Calculated properties

Within DFT-r2SCAN, orthorhombic Ta₇Nb₅ in No. 71 is found to have a DOS(EF) of 1.30 per eV per atom.
monoclinic CsPdP₄O₁₂ in No. 4 was studied in DFT-r2SCAN, where its average QTAIM atomic volume of Cs equals 37.0 Å³, its average QTAIM atomic volume of Pd equals 12.4 Å³, its average QTAIM atomic volume of P equals 3.0 Å³ and its average QTAIM atomic volume of O equals 16.5 Å³.
Within DFT-r2SCAN, cubic K₂USnO₆ in No. 225 is found to have a shortest Sn–O bond length of 2.07 Å, a shortest U–O bond length of 2.08 Å and a shortest K–O bond length of 2.93 Å.
trigonal La₃ZnGa₂ in No. 164 was studied in DFT-r2SCAN, where its interband imaginary permittivity ε″ at 3 eV equals 10 and its interband imaginary permittivity ε″ at 5 eV equals 7.1.
Within DFT-r2SCAN, rhombohedral Ti₂TaMo₂ in No. 166 is found to have a mean imaginary part of the interband dielectric function from 800 to 2500 nm of 54.
Within DFT-r2SCAN, tetragonal Sr₂Au₃Zn₄Bi in No. 115 is found to have a lightness (L*) of 83, an a* (CIELAB colour) of -2, a b* value of -2 and a chroma C* of 3.
Within DFT-r2SCAN, Ru-99 Mossbauer data on monoclinic Nb₄FeRu₅ in No. 12 is found to have a mean IS (vs. metallic Ru) of 0.00 mm/s.
orthorhombic Na₂ZnSn₂S₆ in No. 43 was studied in r2SCAN+rVV10, where its mean Bader charge on sodium atoms equals 0.87 e, its mean Bader charge on zinc atoms equals 0.95 e, its mean Bader charge on tin atoms equals 1.58 e and its mean Bader charge on sulfur atoms equals -0.98 e.
Within DFT-r2SCAN, Sr2Cu3Ga in Fmmm is found to have an absorption cross section per particle volume (C_abs/V) for a small sphere immersed in water, 400 to 700 nm of 29 μm²/μm³ and an absorption cross section per particle volume (C_abs/V) for a small sphere immersed in water, 700 to 1350 nm of 6.4 μm²/μm³.
cubic La₈CuMn₇O₂₄ in No. 221 was studied in DFT-HSE06, where its theoretical Eg (one spin channel) equals 3.31 eV.
Within DFT-r2SCAN, RhPd2Pt in P63/mmc is found to have a partial DOS of Rh 4d states at EF per eV and Rh atom of 1.48, a partial DOS of Pd 4d states at EF per eV and Pd atom of 1.11 and a partial DOS of Pt 5d states at EF per eV and Pt atom of 0.99.
Within DFT-r2SCAN, monoclinic Ta₅NbC₆ in No. 12 (remark: metallic, and in good metals electrons carry most of the heat) is found to have a ratio of bulk to shear moduli (K/G) of 1.46, a longitudinal sound velocity of 6.94 km s⁻¹, a transverse sound velocity of 4.15 km s⁻¹, an average sound velocity of 4.60 km s⁻¹, a θD of 613 K and an amorphous limit of the lattice thermal conductivity of 1.7 W m-1 K-1.